Computed values

DFT (PBE) gives monoclinic CaLa2MnO6 (space group P21/c, no. 14) a ΔH_f of -2.9 eV per atom. r2SCAN+U predicts that tetragonal FeSb2O6 (space group P42/mnm, no. 136) has a G-modulus of 98.3 GPa and an E of 253 GPa.